Simulation summary

LaNiO₃ in Pnma, no. 62
functional: r2SCAN+U
occupation n_2p per O atom: 4.9
centroid of the occupied O 2p PDOS (E_F = 0): -2.88 eV

Co5Ge2 in P63cm
functional: DFT (r2SCAN)
occupation n_3d per Co atom: 7.9
centroid of the occupied Co 3d PDOS (E_F = 0): -2.23 eV
occupation n_4s per Ge atom: 1.4
centroid of the occupied Ge 4s PDOS (E_F = 0): -9.93 eV
occupation n_4p per Ge atom: 3.2
centroid of the occupied Ge 4p PDOS (E_F = 0): -4.52 eV

BaAg₆In₄ in P-6, no. 174
functional: DFT (r2SCAN)
occupation n_5p per In atom: 2.5
centroid of the occupied In 5p PDOS (E_F = 0): -2.72 eV

Mn(SO2)2(AsF6)2 in Fdd2
functional: r2SCAN+U
occupation n_3d per Mn atom: 5.1
occupied Mn 3d band center relative to the valence band maximum: -1.60 eV
occupation n_4s per As atom: 0.6
occupied As 4s band center relative to the valence band maximum: -10.37 eV
occupation n_4p per As atom: 0.9
occupied As 4p band center relative to the valence band maximum: -6.56 eV

ZrCoAs₂ in P4/nmm, no. 129
functional: DFT (r2SCAN)
occupation n_4d per Zr atom: 3.1
centroid of the occupied Zr 4d PDOS (E_F = 0): -3.11 eV
occupation n_3d per Co atom: 7.9
centroid of the occupied Co 3d PDOS (E_F = 0): -2.02 eV
occupation n_4s per As atom: 1.6
centroid of the occupied As 4s PDOS (E_F = 0): -11.95 eV

Fr₂CoF₅ in Pmmm, no. 47
functional: r2SCAN+U
occupation n_3d per Co atom: 6.6
occupied Co 3d band center relative to the valence band maximum: -4.36 eV
occupation n_2p per F atom: 5.7
occupied F 2p band center relative to the valence band maximum: -1.91 eV

SrPtAsO₆ in P312, no. 149
functional: DFT (r2SCAN)
occupation n_2p per O atom: 4.9
centroid of the occupied O 2p PDOS (E_F = 0): -3.26 eV

C₁₅H₂₁BrO in P2₁, no. 4
functional: r2SCAN+rVV10
occupation n_4p per Br atom: 5.1
occupied Br 4p band center relative to the valence band maximum: -1.76 eV